1. rhombohedral NbInO2 (R-3m): vdW-DF-C09 computed energy gap 0.0 eV
2. orthorhombic MnIrRhSn (Pmmm), constrained to the MnCoIrSn lattice: PBEsol electronic DOS in a window of about ±0.2 eV centered on the Fermi energy 0.634 states/eV per atom, avg. Fermi velocity vF 3.388 10⁵ m/s, spin polarization ratio near the Fermi energy 32.08 %, maximum local spin moment 3.535 μ_B
3. trigonal HfSi2C3 (P3m1): r2SCAN volume 12 Å^3/atom
4. MgScS2 (R-3m): PBEsol electronic DOS in a window of about ±0.2 eV centered on the Fermi energy 0.416 states/eV per atom, avg. Fermi velocity vF 4.696 10⁵ m/s, isotropic shear modulus μ (Hill approximation) 57.35 GPa, polycrystalline Young's modulus (Hill) 142.1 GPa, elastic constant C11 165.4 GPa, elastic constant C12 48.71 GPa
5. monoclinic Hf2TiVN2 (Pm): rMS-RPBEl electronic DOS in a window of about ±0.2 eV centered on the Fermi energy 0.437 states/eV per atom
6. In3Ga2AlP6 (C222): r2SCANh computed direct gap Eg,dir 2.120 eV
7. InGa2Al3As4Sb2 (Cm), +3% uniaxial strain along [100], other dimensions held: PET-OMAD-S (machine-learned potential) energy relative to the unstrained structure 7.000 meV atom⁻¹, applied uniaxial stress (σ > 0 for tension) 2.872 GPa
8. tetragonal rubidium aluminate (I-42d): r2SCAN+D3(BJ) ε(0) 9
9. SrAg2Te2 (P-3m1), on the lattice of CaAg2Te2: vdW-DF3-opt2 computed direct gap Eg,dir 0.960 eV
10. tetragonal bismuth oxyselenide (I4/mmm), under +3.6% shear between [100] and [001]: DD-PBE0 computed direct gap Eg,dir 1.772 eV
11. orthorhombic TiMoCo2 (Cmmm): LAK formation energy 0.2 eV atom⁻¹
12. rhombohedral In2Al2P3As (R3m), [0001] axis strained uniaxially by +2%: HSE06 computed energy gap 1.5 eV
13. EuAgSF (P4/nmm): SevenNet-l3i5 (machine-learned potential) formation energy -2.0 eV atom⁻¹
14. monoclinic In3AlP3Sb (Cm): PBEsol (remark: doubtful: the gap is so narrow that the bands may be crossed or inverted) computed energy gap 0.1 eV
15. anti-K2NiF4-type Ca4Bi2O: LDA (VWN) computed direct gap Eg,dir 1.048 eV
16. monoclinic As3PS6 (P2_1): r2SCAN+D3(BJ)-ATM formation energy -0.2 eV atom⁻¹